DFT results

| Formula | Case | Theory | Remark | ΔE vs. Pca2_1 [meV per formula unit] |
|---|---|---|---|---|
| monoclinic (P21/c) ZrO2 with In on 6.25% of the cation sites and compensating vacancies on 1.56% of the O sites | stress-free, one quasi-random Zr30In2O63 cell | DFT (r2SCAN) | not checked against measurements | -47.9 |
| monoclinic (P21/c) Hf0.5Zr0.5O2 with Cd on 3.12% of the cation sites and compensating vacancies on 1.56% of the O sites | stress-free, one quasi-random Zr16Hf15CdO63 cell | HSE06 on r²SCAN+rVV10 geometries | not checked against measurements | -64.1 |
| antipolar o-ZrO₂ (Pbca) doped with 12.5 cat.% La and with F on 6.25% of the anion sites | stress-free, Zr₂₈La₄O₆₀F₄ SQS supercell, one configuration | DFT (LDA) | not checked against measurements | -4.5 |
| Si-substituted Pbca Hf₀.₅Zr₀.₅O₂ (antipolar orthorhombic), Si/(all cations) = 3.12% | stress-free, Zr₁₆Hf₁₅SiO₆₄ SQS supercell, one configuration | r²SCAN+rVV10 | not checked against measurements | -0.6 |
| La,Ta:HfO₂, orthorhombic Pbcn, 6.25% La + 6.25% Ta on cation sites | stress-free, Hf₂₈La₂Ta₂O₆₄ SQS supercell, one configuration | HSE06 on r²SCAN+rVV10 geometries | not checked against measurements | -10.8 |
| orthorhombic antipolar ZrO₂ (space group No. 61, Pbca) containing manganese on 3.12% of its cation sites and charge-balancing oxygen vacancies on 1.56% of its O sites | stress-free, Zr₃₁MnO₆₃ SQS supercell, one configuration | HSE06 on r²SCAN+rVV10 geometries | not checked against measurements | -5.2 |
| antipolar orthorhombic (Pbca) ZrO2 with Pb on 9.38% of the cation sites and compensating vacancies on 4.69% of the O sites | stress-free, one quasi-random Zr29Pb3O61 cell | r²SCAN+rVV10 | not checked against measurements | -8.7 |
| Be-doped monoclinic HfO₂ (P21/c) with Be on 9.38% of cation sites and charge-compensating vacancies on 4.69% of O sites | stress-free, Hf₂₉Be₃O₆₁ SQS supercell, one configuration | DFT (r2SCAN) | not checked against measurements; the polar phase is strongly distorted; a more distorted form of the stress-free polar phase is lower | -73.2 |